Calculated properties

K5AgI4 (I4/m)
functional: r²SCAN
calculated band gap: 2.99 eV

monoclinic Ca1 Nb3 O8 (Cm, No. 8)
functional: PBEsol+DMFT at 600 K, paramagnetic
mass enhancement by DMFT: 1.67
electronic heat capacity coefficient γ by DMFT, per formula unit: 29.2 mJ/(mol K²)
instantaneous local moment by DMFT: 1.452 μB
lasting local moment by DMFT: 0.48 μB

cubic ordered W₀.₂₅Mo₀.₇₅ (2 2 1) surface (Fm3̄m, No. 225)
functional: r²SCAN
work function: 4.09 eV

MnFe2O4 (Imma), (100) surface
functional: r2SCAN+U
surface energy: 1.24 J/m²